| formula | space group | case | functional | remark | highest-frequency Γ mode without LO–TO splitting [cm-1] |
|---|---|---|---|---|---|
| Ti4C2SiSn | P-6m2, #187 | - | DFT (PBEsol) | without LO-TO splitting | 636 |
| TiS | I41md | - | GFN1-xTB (tight binding) | without LO-TO splitting | 318 |
| MgCoSb | F-43m, #216 | - | DFT (PBEsol) | without LO-TO splitting | 267 |
| Ca5OSe4 | I-4m2 | on the lattice of Cd5OSe4 | MACE-MPA-0+D3(BJ) (machine-learned potential) | without LO-TO splitting | 530 |
| NbF4 | I4/mmm | - | rVV10 | without LO-TO splitting | 592 |
| monoclinic Nb6C5 | - | - | hybrid DFT (HSE06) | without LO-TO splitting | 721 |
| BaPbCdO2Cl2 | Cm, #8 | - | DFT (PBEsol) | without LO-TO splitting | 525 |
| YLaSi2 | Amm2, #38 | - | PET-OMat-S (machine-learned potential) | without LO-TO splitting | 310 |
| CaIn2O4 | Cmcm, #63 | (100) in-plane biaxial strain of +1% | SevenNet-l3i5+D3(BJ) (machine-learned potential) | without LO-TO splitting | 590 |
| In4As3Sb | R3m, #160 | (0001) in-plane biaxial strain of -0.5% | GFN1-xTB (tight binding) | without LO-TO splitting | 229 |
| Hf4FeNi | P4/mmm, #123 | - | DFT (PBEsol) | without LO-TO splitting | 176 |
| Hf3NbC4 | Pm-3m, #221 | - | HSE03 | without LO-TO splitting | 604 |
| Sn3As2SeS5 | P1, #1 | (010) in-plane biaxial strain of -1% | PET-OMAD-S (machine-learned potential) | without LO-TO splitting | 339 |
| ZnB2GeO6 | R-3 | - | B3LYP | without LO-TO splitting | 1241 |
| VCrIr3Fe3 | P-6m2, #187 | - | DFT (PBEsol) | doubtful; without LO-TO splitting | 289 |
| In2Ga3P4Sb | R3m, #160 | (0001) in-plane biaxial strain of +0.8% | SOGGA | without LO-TO splitting | 361 |